Crystal & Space group & Case & Theory & Remark & Result \\
\hline
Mg3Rh2PdIn3 & P-62m & - & optB88-vdW & - & electronic density of states near the Fermi level (within about 0.4 eV) 0.442 states/eV per atom \\
Pd6Ga8Al & R-3 & neutral Ga interstitial, 30-atom cell & r²SCAN+SOC & - & electronic density of states near the Fermi level (within about 0.4 eV) 0.248 states/eV per atom \\
Magnéli phase O15Ti8 & - & substitutional nitrogen on the oxygen site (N(O)) (site 14 of 15), on 1 of 30 sublattice sites & AM05+SOC & - & electronic density of states near the Fermi level (within about 0.4 eV) 0.476 states/eV per atom; cell spin magnetic moment 1.452 Bohr magnetons; maximum local spin moment 0.242 Bohr magnetons; maximum on-site orbital magnetic moment (absolute value) 0.004 Bohr magnetons \\
intermetallic MgMn2Pd5 & C2/m, No. 12 & - & r²SCAN & - & electronic density of states near the Fermi level (within about 0.4 eV) 0.307 states/eV per atom; maximum local spin moment 4.202 Bohr magnetons \\
intermetallic Hf2V3Co & R-3m, No. 166 & - & HSE06 & doubtful: the average over energy may be far from the value at the Fermi level itself, and can even change the other way & electronic density of states near the Fermi level (within about 0.4 eV) 0.502 states/eV per atom \\
intermetallic RhPdGa & I4mm, No. 107 & - & r²SCAN & - & electronic density of states near the Fermi level (within about 0.4 eV) 0.608 states/eV per atom \\
barium palladium antimonide BaPd2Sb2 & P4/nmm, No. 129 & substitutional lead on the antimony site (Pb(Sb)) (4-fold site), on 1 of 12 sublattice sites & optB88-vdW & - & electronic density of states near the Fermi level (within about 0.4 eV) 0.524 states/eV per atom \\
intermetallic MgMn2Rh3 & P4/mmm, No. 123 & substitutional tin on the magnesium site (Sn(Mg)), on 1 of 4 sublattice sites & PBEsol & - & electronic density of states near the Fermi level (within about 0.4 eV) 0.715 states/eV per atom; spin polarisation of the electronic states near the Fermi level 69.38 %; cell spin magnetic moment 31.24 Bohr magnetons; maximum local spin moment 3.342 Bohr magnetons \\
Ge5Mo3Si3V & Pm, No. 6 & - & LDA & - & electronic density of states near the Fermi level (within about 0.4 eV) 0.267 states/eV per atom \\
fluorite-type PtSn2 & - & substitutional copper on the platinum site (Cu(Pt)), doped with 25% copper & vdW-DF3-opt1 & doubtful & electronic density of states near the Fermi level (within about 0.4 eV) 0.409 states/eV per atom \\
tantalum niobium titanium carbide Ta3Nb2TiC6 & P-1, No. 2 & neutral vacancy on the carbon sublattice (V(C)) (next to 3 Nb and 3 Ta), supercell size: 24 atoms & PBEsol & - & electronic density of states near the Fermi level (within about 0.4 eV) 0.334 states/eV per atom \\
HfZrTiTe6 & P3m1 & Bi substituting for Hf, 1 in 4 & HSE06+D3(BJ) & - & electronic density of states near the Fermi level (within about 0.4 eV) 0.242 states/eV per atom \\
Ti6AuAs2 & P31m & neutral Ti vacancy (11-fold site), 27-atom cell & HSE12s+SOC & doubtful: a label or description may not fit the structure that was computed & electronic density of states near the Fermi level (within about 0.4 eV) 0.621 states/eV per atom \\
CoO6RaTe & P312, No. 149 & neutral copper interstitial (Cu(i)), supercell size: 27 atoms & LAK & - & electronic density of states near the Fermi level (within about 0.4 eV) 0.249 states/eV per atom; spin polarisation of the electronic states near the Fermi level 65.67 %; cell spin magnetic moment 10 Bohr magnetons; maximum local spin moment 2.754 Bohr magnetons \\
niobium vanadium gallium carbide Nb3VGa2C2 & P3m1, No. 156 & substitutional aluminum on the gallium site (Al(Ga)) (next to 6 Ga, 3 Nb and 3 V), on 1 of 8 sublattice sites & r²SCAN+SOC & - & electronic density of states near the Fermi level (within about 0.4 eV) 0.437 states/eV per atom \\
intermetallic W2Ru3Co3 & P-6m2, No. 187 & neutral vacancy on the cobalt sublattice (V(Co)), supercell size: 24 atoms & r²SCAN & - & electronic density of states near the Fermi level (within about 0.4 eV) 0.891 states/eV per atom \\
ZrCoPt2 & I4/mmm & neutral Pt-on-Co antisite, 36-atom cell & r²SCAN+rVV10 & - & electronic density of states near the Fermi level (within about 0.4 eV) 0.465 states/eV per atom; spin polarisation of the electronic states near the Fermi level -27.33 %; cell spin magnetic moment 14.29 Bohr magnetons; maximum local spin moment 1.938 Bohr magnetons \\
cobalt boride Co4B3 & C2/c, No. 15 & neutral vacancy on the boron sublattice (V(B)) (10-fold site), supercell size: 42 atoms & PBEsol & - & electronic density of states near the Fermi level (within about 0.4 eV) 1.040 states/eV per atom; spin polarisation of the electronic states near the Fermi level -31.21 %; cell spin magnetic moment 9.624 Bohr magnetons; maximum local spin moment 0.902 Bohr magnetons \\
tantalum niobium tungsten selenide TaNb2WSe8 & Imm2, No. 44 & - & rVV10 & doubtful: the cell's symmetry or starting geometry may have kept it from a lower structure & electronic density of states near the Fermi level (within about 0.4 eV) 0.631 states/eV per atom \\
intermetallic Ta2NbCo2Cu & I4/mmm, No. 139 & - & BEEF-vdW & - & electronic density of states near the Fermi level (within about 0.4 eV) 1.031 states/eV per atom \\
hafnium tungsten silicide HfWSi & Pnma, No. 62 & substitutional gold on the hafnium site (Au(Hf)), on 1 of 8 sublattice sites & HSE06 & - & electronic density of states near the Fermi level (within about 0.4 eV) 0.260 states/eV per atom \\
strontium zinc nitride Sr3ZnN & R-3m, No. 166 & substitutional aluminum on the zinc site (Al(Zn)), on 1 of 7 sublattice sites & HSEsol & - & electronic density of states near the Fermi level (within about 0.4 eV) 0.568 states/eV per atom \\
Co4Al3Ge & Pmmm & - & r²SCAN & - & electronic density of states near the Fermi level (within about 0.4 eV) 0.388 states/eV per atom; spin polarisation of the electronic states near the Fermi level 44.37 %; maximum local spin moment 0.656 Bohr magnetons \\
scandium hafnium zirconium nitride ScHf2ZrN4 & P2/m, No. 10 & - & optB88-vdW & - & electronic density of states near the Fermi level (within about 0.4 eV) 0.289 states/eV per atom \\
intermetallic Ni6ZnAl8 & R-3, No. 148 & substitutional copper on the aluminum site (Cu(Al)) (11-fold site), on 1 of 16 sublattice sites & HISS & - & electronic density of states near the Fermi level (within about 0.4 eV) 0.268 states/eV per atom \\
AsGa2N & Pmc21, No. 26 & - & HSE06 & - & electronic density of states near the Fermi level (within about 0.4 eV) 0.018 states/eV per atom \\
intermetallic In6Ga & C2/m, No. 12 & substitutional magnesium on the indium site (Mg(In)) (next to 2 Ga and 10 In), on 1 of 24 sublattice sites & HISS & - & electronic density of states near the Fermi level (within about 0.4 eV) 0.332 states/eV per atom \\
tantalum ruthenium arsenide Ta2Ru5As & Pbam, No. 55 & - & SCAN+rVV10 & - & electronic density of states near the Fermi level (within about 0.4 eV) 0.432 states/eV per atom \\
intermetallic AgCu6 & R-3, No. 148 & substitutional zinc on the silver site (Zn(Ag)), on 1 of 4 sublattice sites & r²SCAN+SOC & - & electronic density of states near the Fermi level (within about 0.4 eV) 0.283 states/eV per atom \\
TiAl3-type InPd3 & - & substitutional rhodium on the palladium site (Rh(Pd)) (site 2 of 2), on 1 of 24 sublattice sites & optPBE-vdW & - & electronic density of states near the Fermi level (within about 0.4 eV) 0.668 states/eV per atom \\
Ti5Si4 & P41212 & As substituting for Si (site 2 of 2), 1 in 16 & LDA & - & electronic density of states near the Fermi level (within about 0.4 eV) 0.626 states/eV per atom \\
intermetallic ZrCu4Zn & F-43m, No. 216 & - & HSE03 & - & electronic density of states near the Fermi level (within about 0.4 eV) 0.292 states/eV per atom \\